- PtOsTb<sub>6</sub> [I222, #23]: r2SCAN meta-GGA (remark: 4f moments left out) net moment 0.0 μB/atom
- LiYSiO4 [Pnma]: r2SCAN meta-GGA net moment 0.0 μB/atom
- Al<sub>2</sub>NiLi [Cmcm, #63]: r2SCAN meta-GGA net moment 0.0 μB/atom
- hafnium ditelluride [P6<sub>3</sub>mc, #186]: r2SCAN+rVV10 net moment 0.0 μB/atom
- V<sub>4</sub>MnN<sub>5</sub> [R3m, #160]: r2SCAN meta-GGA (remark: the magnetic order is undecided) net moment 0.3 μB/atom
- ZnNaP [P4/nmm, #129]: HSEsol net moment 0.0 μB/atom
- Ti<sub>2</sub>IBr<sub>3</sub> [Pmn2<sub>1</sub>, #31]: r2SCAN+rVV10 net moment 0.0 μB/atom
- IrAsTe [P213]: r2SCAN+D4 net moment 0.0 μB/atom